Calculated properties

Within LDA, GaB3N4 (Imm2) (at 6 GPa) is found to have an effective mass of electrons of 0.38 m₀. M'-YTaO4 (+2.4% shear strain between [010] and [001]) was studied in HSE06, where its effective mass of electrons equals 1.65 m₀. Within GLLB-SC, ordered Mg0.5Hg0.5S (P21/m) is found to have an effective mass of electrons of 0.26 m₀. ordered Cs0.5Rb1.5PdH4 (P-4) was studied in LDA, where its effective mass of electrons equals 1.01 m₀.